| crystal | space group | case | method | remark | result |
|---|---|---|---|---|---|
| α-quartz silica | - | zirconium replacing silicon neighboring hafnium replacing silicon, energetically preferred configuration in each charge state | HSE06 hybrid DFT | the supercell may bias an open shell's anisotropy; depends on the cell's size; not checked against measurements | rate of change of the formation energy with equibiaxial tensile strain in (001), charge +1, Fermi level at the top of the valence band -85 meV/%; strain sensitivity of the defect formation energy under [100] uniaxial tensile stress, signed minimum over orientations (q = +1, Fermi level at VBM) -68 meV/%; maximum strain derivative of the defect formation energy over orientations, uniaxial tension along [100], charge state +1, Fermi level at the VBM -5 meV/% |
| beta-gallium oxide | C2/m | interstitial lithium atom neighboring iron replacing gallium, energetically preferred configuration in each charge state | HSE06 hybrid DFT | the pair may not be bound; the supercell may bias an open shell's anisotropy; not checked against measurements | rate of change of the formation energy with equibiaxial tensile strain in (001), charge +2, Fermi level at the top of the valence band -126 meV/%; rate of change of formation energy with axial tensile strain, stress applied along [100] only, charge +2, electron chemical potential at the valence band maximum -61 meV/% |
| hafnium oxide (HfO₂) | Pca2₁ | strontium replacing hafnium neighboring carbon replacing oxygen, energetically preferred configuration in each charge state | r2SCAN meta-GGA | the supercell may bias an open shell's anisotropy; not checked against measurements | rate of change of the formation energy with equibiaxial tensile strain in (001), charge +1, Fermi level at the top of the valence band -224 meV/%; rate of change of formation energy with axial tensile strain, stress applied along [100] only, charge +1, electron chemical potential at the valence band maximum -115 meV/% |
| α-alumina | R3̄c | rhenium replacing aluminum, energetically preferred configuration in each charge state | r2SCAN meta-GGA | the supercell may bias an open shell's anisotropy; not checked against measurements | rate of change of the formation energy with equibiaxial tensile strain in (001), charge +1, Fermi level at the top of the valence band -131 meV/%; rate of change of formation energy with axial tensile strain, stress applied along [100] only, charge +1, electron chemical potential at the valence band maximum -46 meV/% |